Mg₄GeS₅ (I4) by HISS → theoretical VBM–CBM gap 2.61 eV
In2AlGa3As6 (P1) by HSE06 → theoretical VBM–CBM gap 1.17 eV
Zn₂As₂O₇ (C2/m), at 15 gigapascals by PBEsol0 → theoretical VBM–CBM gap 5.53 eV
KLiAgVTe₄ (I-4) by r²SCANh → theoretical VBM–CBM gap 0.56 eV
KBrCl₂ (R-3m), shear strain of +1.5% between the [1-100] and [0001] directions by PBEsol → theoretical VBM–CBM gap 2.40 eV
AuInAg (R-3m) by v2-sregTM → theoretical VBM–CBM gap 0.00 eV
ordered Cs₀.₅Rb₁.₅KAs (P3m1) by r²SCAN → theoretical VBM–CBM gap 0.32 eV
ordered In₀.₅Ga₀.₅P₀.₂₅Sb₀.₇₅ (Cm) by HSE06 → theoretical VBM–CBM gap 0.60 eV
InCuHgSiS₄ (I-4), at the lattice parameters of AgCuHgSiS₄ by HSE06 (remark: doubtful) → theoretical VBM–CBM gap 0.23 eV
KPbF₃ (Pmmn) by DD-r²SCANH → theoretical VBM–CBM gap 7.45 eV
ordered Zr₀.₅Ti₀.₅PtSi (P-4m2), biaxially strained by -1.6% in the (100) plane by MS1 → theoretical VBM–CBM gap 1.19 eV
IrAgCuGa (F-43m) by HSE06 → theoretical VBM–CBM gap 0.00 eV
NbOBr2I (C2/m) by HSE06+D3(BJ) → theoretical VBM–CBM gap 1.62 eV
SrF2 (Pnma) by r²SCANh → theoretical VBM–CBM gap 9.14 eV
Zr₂CO (R3m), at the lattice parameters of Ti₂CO by HSEsol → theoretical VBM–CBM gap 0.00 eV
ordered PbS₀.₆Se₀.₄ (R-3m) by HSE06 → theoretical VBM–CBM gap 0.80 eV